DFT results

[r²SCAN+rVV10] RhAl/Hf0.5Zr0.5O2/RhAl capacitor (polar Pca2_1 (001) film, (110) electrodes, short-circuited), 8 cation planes thick, ordered alloy, CsCl-type RhAl strained to fit the film, abrupt single-domain model, polarization counted from cubic fluorite, at the interface that the polarization points toward (remark: not checked against measurements): N_contacts/A for O(film)–Al(electrode) = 3.8 per nm², minimum O(film)–Al(electrode) interatomic distance d_min = 1.83 Å, avg. contact length, film O to electrode Al = 1.91 Å, N_contacts/A for O(film)–Rh(electrode) = 2.5 per nm², minimum O(film)–Rh(electrode) interatomic distance d_min = 2.16 Å, avg. contact length, film O to electrode Rh = 2.20 Å
[r²SCAN+rVV10] a shorted capacitor of polar (Pca21) ZrO2 (111) between Al(111) electrodes, 6 cation planes thick, fcc Al strained to fit the film, abrupt single-domain model, polarization counted from cubic fluorite, at the interface that the polarization points away from (remark: not checked against measurements): N_contacts/A for O(film)–Al(electrode) = 6.6 per nm², minimum O(film)–Al(electrode) interatomic distance d_min = 1.80 Å, avg. contact length, film O to electrode Al = 1.85 Å, N_contacts/A for Zr(film)–Al(electrode) = 19.7 per nm², minimum Zr(film)–Al(electrode) interatomic distance d_min = 3.33 Å, avg. contact length, film Zr to electrode Al = 3.41 Å